Simulation summary

Task: estimate the SevenNet-l3i5+D3(BJ) (machine-learned potential) result for a nanosheet of ZrHfSSe3 in #6 (number of layers: 1).
Answer: energy of cleavage 0.41 J m-2

Task: estimate the PET-MAD-S 1.6 (machine-learned potential) result for the (110) surface of B2 WMo in Pm-3m (9.0 Å film).
Answer: specific surface energy 3.24 J m-2